r2SCAN gives YZrIn2 [Pmmm] an electric field gradient V_zz at Y of -4.76 ×10²¹ V/m², a η of the EFG at Y of 0.67, an electric field gradient V_zz at Zr of -5.37 ×10²¹ V/m², a η of the EFG at Zr of 0.45, a magnitude of e²qQ/h at the Zr site of 22.9 MHz and a highest nuclear quadrupole resonance frequency of zirconium of 6.61 MHz.